Calculated properties

A (10$\bar{1}$1) slab of AgCu$_2$Sn$_4$ (ca. 7 Å thick, in the ordered crystal's own setting, outermost Sn sites occupied by In) was studied in PBEsol, where its work function equals 4.03 eV.
Within HSE06, a (100) film of BaZn2Sb2 (about 13 Å thick (on the ordered crystal's own axes), with Cd for the outermost Zn) is found to have a work function of 3.77 eV.
The (100) face of LaRhNiSnAs [No. 129] (slab thickness = 8.6 Å) was studied in r2SCAN+rVV10, where its work function equals 4.10 eV.
The (11-20) surface of Ni2CuAl4 [R-3m] (10.1 Å film) was studied in PBEsol, where its work function equals 4.67 eV.